r²SCAN+rVV10 run on Rb2HgCl2F2 (I4/mmm) finished: mean atoms-in-molecules (AIM) charge on Rb = 0.88 e, mean atoms-in-molecules (AIM) charge on Hg = 1.12 e, mean atoms-in-molecules (AIM) charge on Cl = -0.66 e, mean atoms-in-molecules (AIM) charge on F = -0.78 e
r2SCAN run on MoCrPt14 (P4/mmm) finished: DOS at EF with SOC = 1.04 per eV per atom